DFT results

Tl2Cu2HfSe4 (C2/m, monoclinic), neutral vacant Cu site (Va_Cu), supercell of 27 atoms by hybrid DFT (HSE06) (remark: doubtful: the run may have ended in a false, metastable or unconverged electronic or spin state) -> calculated widest gap near the Fermi level 0.894 eV, calculated gap between filled and empty levels 0.000 eV